r²SCAN gives Sc6GaAl in Pm-3 a shortest Sc–Sc distance of 2.76 angstrom, a minimum scandium–gallium bond distance d_min of 3.10 angstrom and a minimum scandium–aluminum bond distance d_min of 3.11 angstrom.
r²SCAN gives Y8CoIn3 in P6_3mc a volume per atom of 27.5 Å^3/atom.
r2SCAN+rVV10 gives PaI3Br in C2/m an abs(m_spin) on Pa (SOC) of 0.93 Bohr magnetons.
r²SCAN gives VSiSb in P4/nmm a calculated band gap Eg of 0.00 eV.
r2SCAN+rVV10 predicts that C12H6N2O2S2 in P21/c has a modulus of rigidity of 7.9 GPa, an elastic modulus of 20.6 GPa, a Poisson's coefficient ν of 0.30, a volumetric mass density of 1.71 g/cm³, a bulk modulus under hydrostatic loading of 15.0 GPa and a universal anisotropy index A^U of 7.1.
r2SCAN+U gives KMgCrF6 in P-31c an energy separation between the spin-up and spin-down valence band maxima of 2.40 eV and an energy of the other spin channel's band edge above the conduction band minimum of 0.86 eV.
r²SCAN predicts that AuCu3-type LuPt3 has an Im ε_inter at ħω = 0.5 eV of 12, an Im ε_inter at ħω = 0.75 eV of 18, an Im ε_inter at ħω = 1 eV of 21, an Im ε_inter at ħω = 1.25 eV of 22, an Im ε_inter at ħω = 1.5 eV of 15 and an Im ε_inter at ħω = 2 eV of 17.
r²SCAN predicts that CaSc2GaO in P4/mmm has a calculated band gap Eg of 0.00 eV.
r²SCAN predicts that La5Ru2 in C2/c has a 46 component of the elastic stiffness tensor in Voigt notation of -1.5 GPa.
r2SCAN+U+rVV10 predicts that RbCdVCl6 in C2 has an electron band mass of 21.00 m_0.
HSE06 predicts that Li2ZnGeO4 in Pc has a calculated band gap Eg of 5.09 eV.
r2SCAN+rVV10 gives Cs3AuS2 in R-3c a calculated minimum vertical band gap in the presence of SOC of 2.45 eV.
r²SCAN predicts that Zr3Cu2Ga4 in C2/m has a resistivity × MFP, worst axis of 25.1 ×10⁻¹⁶ Ω m².
r²SCAN predicts that K7CaLu2B15O30 in R32 has an average QTAIM charge of K of 0.89 e, an average QTAIM charge of Ca of 1.65 e, an average QTAIM charge of Lu of 2.29 e, an average QTAIM charge of B of 2.42 e and an average QTAIM charge of O of -1.62 e.
r²SCAN predicts that VAl14 in P4_2/mnm has a reflectance at 450 nm of 81 %, a reflectance at 550 nm of 78 %, a reflectance at 633 nm of 78 % and a reflectance at 650 nm of 77 %.
r²SCAN predicts that TlPt3O4 in Fm-3m has an average QTAIM charge of Tl of 1.02 e, an average QTAIM charge of Pt of 0.91 e and an average QTAIM charge of O of -0.93 e.